Computed values

NaPb2IO6 (Fm-3m, #225)
functional: r2SCAN meta-GGA
EFG tensor eigenvalue Vzz for Na: 0.00 ×10²¹ V/m²
EFG tensor eigenvalue Vzz for Pb: 0.00 ×10²¹ V/m²
EFG tensor eigenvalue Vzz for I: 0.00 ×10²¹ V/m²
EFG tensor eigenvalue Vzz for O: 11.8 ×10²¹ V/m²
(Vxx − Vyy)/Vzz at the O site: 0.00
modulus of the oxygen nuclear quadrupole coupling e²Qq/h: 7.28 MHz

Zr8Cu3Ag (P4/mmm, #123)
functional: r2SCAN meta-GGA
average QTAIM atomic volume of Zr: 18.7 Å3
average QTAIM atomic volume of Cu: 19.8 Å3
average QTAIM atomic volume of Ag: 24.0 Å3

BiGaAlSe4 (P4/nnc, #126)
functional: r2SCAN+rVV10 shifted to the HSE06 gap
direct absorption edge (α = 1 μm⁻¹): 3.01 eV
calculated absorption onset relative to the band gap: 0.11 eV
direct absorption edge (α = 10 μm⁻¹): 3.11 eV
direct absorption coefficient at 589 nm: 0.00 per μm
ideal solar conversion efficiency of a 0.5 micron thick PV cell without phonon-assisted absorption: 4.6 %

Cs2NaCrH6 (P-3m1, #164)
functional: r2SCAN meta-GGA
cesium 5p occupation number per atom: 6.0
occupied Cs 5p band center relative to the valence band maximum: -7.91 eV
chromium 3d occupation number per atom: 4.9
occupied Cr 3d band center relative to the valence band maximum: -0.65 eV
hydrogen 1s occupation number per atom: 1.4
occupied H 1s band center relative to the valence band maximum: -1.51 eV

PbSc2S4 (Pnma, #62)
functional: r2SCAN meta-GGA
effective mass of electrons along the crystallographic b axis: 0.81 m_e
electron effective mass along the a axis: 0.86 m_e
conduction-band effective mass along c: 1.7 m_e

PrAu2In (Fm-3m, #225)
functional: r2SCAN meta-GGA
enthalpy of formation: -0.75 eV per atom

BaRh2Ga2 (Fddd, #70)
functional: r2SCAN meta-GGA
L* (CIELAB colour): 78
redness (a*): -1
color parameter b*: 8
chroma C*: 8

Er3CuGeS7 (P6_3, #173)
functional: r2SCAN meta-GGA
splitting of the top two valence bands: 0.00 eV

HfNb3Fe8 (P3m1)
functional: r2SCAN meta-GGA
average net Bader charge per Hf atom: 1.40 e
average net Bader charge per Nb atom: 0.80 e
average net Bader charge per Fe atom: -0.47 e

BaTa4O11 (R32, #155)
functional: r2SCAN meta-GGA
average QTAIM atomic volume of Ba: 23.1 Å3
average QTAIM atomic volume of Ta: 8.9 Å3
average QTAIM atomic volume of O: 13.4 Å3

K3ScU2Se6 (C2/m, #12)
functional: r2SCAN+rVV10
300 K effective density of valence-band states NV: 3.7e+20 cm⁻³
VB1–VB2 splitting in the spin channel of the VBM: 0.00 eV
energy spacing ΔE between the α- and β-spin valence-band tops: 2.10 eV

SrTa2Ir2 (I4/mmm, #139)
functional: r2SCAN meta-GGA
average net Bader charge per Sr atom: 1.36 e
average net Bader charge per Ta atom: 1.25 e
average net Bader charge per Ir atom: -1.93 e

LaPrBr5 (P2_1/m, #11)
functional: r2SCAN+rVV10
VB1–VB2 splitting in the spin channel of the VBM: 0.00 eV

LaRhCuAl2 (P4/nmm, #129)
functional: r2SCAN meta-GGA
L* (CIELAB colour): 80
redness (a*): 0.00
color parameter b*: 5
chroma C*: 5

PaNpVO6 (P-31c, #163)
functional: r2SCAN+U
average net Bader charge per Pa atom: 2.93 e
average net Bader charge per Np atom: 2.61 e
average net Bader charge per V atom: 1.97 e
average net Bader charge per O atom: -1.25 e

Mg3MnCo8 (R3m)
functional: r2SCAN meta-GGA
enthalpy of formation: -0.01 eV per atom